{"compound": "Y-doped Σ5 (210)[001] symmetric tilt grain boundary of bcc Mo", "system": "segregation site: most open Mo, boundary area per solute atom = 0.89 nm²", "method": "r2SCAN meta-GGA", "remark": "this method missed its lab check", "E_seg relative to a substitutional site in bulk Mo (negative if bound) [eV]": -1.49}